Calculated properties

Q: What does DFT (r2SCAN) give for SrCuGa2Al (I-4m2)?
A: The nearest neighbours (Cu–Ga) is 2.56 Å, the nearest neighbours (Ga–Al) is 2.56 Å and the nearest neighbours (Sr–Ga) is 3.28 Å.